Simulation summary

## L12 Pd3V, spins tetrahedral
PBEsol results
average nearest-neighbour interatomic distance: 2.713 Å

## tetragonal NiMnBaP2 (I-4m2), +3% shear strain between [001] and [100]
r2SCAN results
average nearest-neighbour interatomic distance: 2.428 Å
shortest Ba–neighbor distance in the first coordination shell: 3.286 Å
longest Ba–neighbour distance in the first coordination sphere: 3.771 Å

## Gd2S3-type Y2O3, +1.6% biaxial strain in the (001) plane, other dimensions held
r2SCAN results
average nearest-neighbour interatomic distance: 2.282 Å
shortest O–neighbor distance in the first coordination shell: 2.248 Å
longest O–neighbour distance in the first coordination sphere: 2.663 Å

## AlGaSe2 (Cm), on the lattice of AlGaTe2
HSE06+D3 results
average nearest-neighbour interatomic distance: 2.495 Å
avg. NN distance at the Se site (3 neighbors): 2.557 Å

## rhombohedral Sc4YN5 (R-3m), +2% uniaxial strain along [1-100], other dimensions held
r2SCAN results
average nearest-neighbour interatomic distance: 2.293 Å
shortest Sc–neighbor distance in the first coordination shell: 2.283 Å
longest Sc–neighbour distance in the first coordination sphere: 2.313 Å

## rhombohedral ZnCN2 (R-3m), +2% uniaxial strain along [1-100], other dimensions held
r2SCAN+rVV10 results
average nearest-neighbour interatomic distance: 1.465 Å
shortest N–neighbor distance in the first coordination shell: 1.230 Å
longest N–neighbour distance in the first coordination sphere: 1.230 Å

## HfZrTiSe6 (Cm), on the lattice of HfZrTiS6
r2SCAN+D3(BJ) results
average nearest-neighbour interatomic distance: 2.571 Å
avg. NN distance at the Se site (3 neighbors): 2.594 Å

## Hf6VSb2 (P-62m), +5.4% shear strain between [1-100] and [0001]
r2SCAN results
average nearest-neighbour interatomic distance: 2.786 Å
shortest V–neighbor distance in the first coordination shell: 2.584 Å
longest V–neighbour distance in the first coordination sphere: 2.669 Å

## SrNbO3 (Pm-3m), on the lattice of SrRuO3
r2SCAN results
average nearest-neighbour interatomic distance: 2.137 Å
avg. NN distance at the Nb site (6 neighbors): 1.973 Å

## monoclinic BiBaO3 (C2/m), +5.4% shear strain between [010] and [100]
r2SCAN results
average nearest-neighbour interatomic distance: 2.267 Å
shortest Ba–neighbor distance in the first coordination shell: 2.723 Å
longest Ba–neighbour distance in the first coordination sphere: 2.948 Å

## Ni3P2 (P-4m2), on the lattice of Rh3P2
r2SCAN results
average nearest-neighbour interatomic distance: 2.277 Å
mean first-shell distance at the Ni site: 2.401 Å

## rhombohedral Cd2SSe (R-3m), +4.5% shear strain between [1-100] and [11-20]
r2SCAN results
average nearest-neighbour interatomic distance: 2.733 Å
shortest Se–neighbor distance in the first coordination shell: 2.793 Å
longest Se–neighbour distance in the first coordination sphere: 2.851 Å

## tetragonal Pd3Y2Zn (P4/mmm), +2% biaxial strain in the (001) plane, other dimensions held
r2SCAN results
remark: doubtful: the k-mesh, or the interpolation on it, may be too coarse
average nearest-neighbour interatomic distance: 2.881 Å
shortest Pd–neighbor distance in the first coordination shell: 2.703 Å
longest Pd–neighbour distance in the first coordination sphere: 3.042 Å

## rhombohedral NiAl3Zr2 (R-3m), on the lattice of Zr2Fe3Ni
r2SCAN results
average nearest-neighbour interatomic distance: 2.627 Å
avg. NN distance at the Al site (6 neighbors): 2.491 Å

## monoclinic Nb2W2C3 (C2/m), on the lattice of Ta2Nb2C3
r2SCAN results
average nearest-neighbour interatomic distance: 2.153 Å
avg. NN distance at the W site (5 neighbors): 2.200 Å

## tetragonal Al2CdZr (P4/mmm), on the lattice of ZrGaAl2
r2SCAN results
average nearest-neighbour interatomic distance: 2.881 Å
avg. NN distance at the Cd site (12 neighbors): 2.883 Å

## CaIrSn2 (Cmcm), +4.5% shear strain between [010] and [001]
r2SCAN results
average nearest-neighbour interatomic distance: 2.799 Å
shortest Ir–neighbor distance in the first coordination shell: 2.712 Å
longest Ir–neighbour distance in the first coordination sphere: 3.229 Å

## trigonal Cd4Mg4S7Se (P3m1), on the lattice of Mg4Zn4S7Se
HSE06 results
average nearest-neighbour interatomic distance: 2.391 Å
avg. NN distance at the Cd site (4 neighbors): 2.448 Å

## Ga4TeSe5 (C2), on the lattice of Sc4TeSe5
PBEsol results
average nearest-neighbour interatomic distance: 2.597 Å
avg. NN distance at the Ga site (6 neighbors): 2.729 Å

## CoPd4NiSn2 (Amm2), on the lattice of AuPd4NiSn2
PBEsol results
average nearest-neighbour interatomic distance: 2.737 Å
avg. NN distance at the Co site (12 neighbors): 2.798 Å

## Sc2VAsO8 (I-4), +2% uniaxial strain along [001], other dimensions held
HSE06 results
average nearest-neighbour interatomic distance: 1.791 Å
shortest Sc–neighbor distance in the first coordination shell: 2.171 Å
longest Sc–neighbour distance in the first coordination sphere: 2.339 Å

## ScNiCr2O6 (R3), -3.6% uniaxial strain along [11-20], other dimensions held
r2SCAN results
average nearest-neighbour interatomic distance: 1.915 Å
shortest Sc–neighbor distance in the first coordination shell: 1.995 Å
longest Sc–neighbour distance in the first coordination sphere: 2.236 Å

## monoclinic S (C2/m)
r2SCAN+D3(BJ) results
remark: doubtful
average nearest-neighbour interatomic distance: 2.034 Å
c lattice constant: 3.863 Å
mean first-shell distance at the S site: 2.034 Å

## monoclinic W5Mo5Nb2 (P2/c), +1% biaxial strain in the (001) plane, other dimensions held
r2SCAN results
average nearest-neighbour interatomic distance: 2.750 Å
shortest Mo–neighbor distance in the first coordination shell: 2.722 Å
longest Mo–neighbour distance in the first coordination sphere: 2.790 Å